First-principles data

C8H6N2O2Te4 in P-1, #2 by rVV10 → ΔE_f -0.01 eV atom⁻¹
CoSc2SiGe in C2/m, #12 by DFT (LDA) (remark: doubtful: it includes the strain energy of another functional's geometry) → ΔE_f -0.93 eV atom⁻¹
AgMnSc2C in P4/mmm, #123 by MACE-MPA-0 (machine-learned potential) → ΔE_f -0.34 eV atom⁻¹
IrNbGe in P-42m, #111 by DFT-PBEsol → ΔE_f -0.37 eV atom⁻¹
Hf2ZrSn2S10 in P-3m1 by rev-vdW-DF2 → ΔE_f -1.24 eV atom⁻¹
C16Co2F24Se8 in P-1, #2 by DFT (LDA) (remark: doubtful: it includes the strain energy of another functional's geometry) → ΔE_f -1.08 eV atom⁻¹
Mg4YLaCa2Si4 in C2/m, #12 by DFT-PBEsol → ΔE_f -0.43 eV atom⁻¹
Al6Cu2RuPt in P3m1, #156 by DFT (r2SCAN) → ΔE_f -0.58 eV atom⁻¹
Co8W3Mn in P-4m2, #115 by hybrid DFT (HSE06) (remark: doubtful: it includes the strain energy of another functional's geometry) → ΔE_f 0.11 eV atom⁻¹
Ba4Rh2AuZn in P-6m2 by hybrid DFT (HSE06) (remark: doubtful: it includes the strain energy of another functional's geometry) → ΔE_f -0.40 eV atom⁻¹
InAuPd2 in P42/mmc, #131 by DFT (r2SCAN) → ΔE_f -0.41 eV atom⁻¹
CrNi2Al in Pm-3m by DFT (r2SCAN) (remark: not the ground state; doubtful: it includes the strain energy of another functional's geometry) → ΔE_f -0.26 eV atom⁻¹
SnAuCo in I4/mmm, #139 by MACE-MPA-0 (machine-learned potential) → ΔE_f 0.06 eV atom⁻¹
Ga3In8 in C2/m, #12 by DFT (r2SCAN) (remark: doubtful: the k-mesh, or the interpolation on it, may be too coarse) → ΔE_f 0.06 eV atom⁻¹
WSn4C5 in P3m1 by rMS-RPBEl → ΔE_f 0.88 eV atom⁻¹
NiAuAgSn2 in P3m1 by RPA@r²SCAN (remark: doubtful: it includes the strain energy of another functional's geometry) → ΔE_f 0.00 eV atom⁻¹